Calculated properties

pristine monoclinic HfO2(-111), one impact of a neutral 50 eV Ar atom, θ = 55°, impact parameters 1.49 Å to O at 0.6 Å below the top and 0.70 Å to Hf at 0.9 Å below the top, T = 0 K, depth z positive into the slab from the highest host atom, z < 0 above it by r²SCAN molecular dynamics (remark: one trajectory, not a mean) => projectile depth after 25.9 fs -1.31 Å, projectile depth after 30.1 fs -0.95 Å, projectile depth after 43.5 fs -0.02 Å, projectile depth after 48.8 fs 0.15 Å, projectile depth after 55.7 fs 0.02 Å, projectile depth after 84.2 fs -1.79 Å
hydroxylated α-cristobalite SiO2(101) (single silanols, 4.9 OH/nm²), band of the Si-O stretch of O bonded to Al and Si (mixed with the Al-O stretch of O bonded to Al and Si; one mode per cell) at the reacting site after the step O-SiMe3* + AlCl3 → O-AlCl2* + SiMe3Cl (earlier: SiMe3(NMe2) binds at O-H and loses NMe2 as HNMe2), in-plane cell area of 1.6 nm² by rev-vdW-DF2 (remark: the product may have lower forms) => average bond length for the stretching mode 1.607 Å